Calculated properties

Crystal; Space group; Case; Functional; Average isomer shift relative to Ir metal [mm/s]
orthorhombic Y2Rh2Ir3B4; Fmmm; recoil-free γ-ray resonance absorption by iridium-193; r²SCAN; 0.84
triclinic Y11Ir5O28; P1; recoil-free γ-ray resonance absorption by iridium-193; r²SCAN; -0.40
monoclinic Ba4YIr3O12; C2/m; recoil-free γ-ray resonance absorption by iridium-193; r²SCAN; -0.53
Td-niobium iridium tetratelluride; -; recoil-free γ-ray resonance absorption by iridium-193; r2SCAN+rVV10; -0.61